Calculated properties

a C-site vacancy close to the SiO2/4H-SiC interface, model 3 with SiO2 on both polar faces (6.4 Å into the 4H-SiC from interface 1, the Si face, (0001), of 4H-SiC against SiO2, at a site bonded to 4 Si) was studied in HSE06 (remark: one site in one model; this method missed its lab check; includes rebonding), where its ε_vert(-1 → -2) − E_VBM of 4H-SiC equals 3.57 eV, its Franck-Condon relaxation energy in charge state -2 after the vertical transition from -1 equals 0.73 eV, its ε_vert(-2 → -1) − E_VBM of 4H-SiC equals 2.18 eV, its Franck-Condon relaxation energy in charge state -1 after the vertical transition from -2 equals 0.65 eV and its offset ΔQ of the potential energy minima in the configuration coordinate diagram, -1/-2 equals 3.3 amu^½ Å.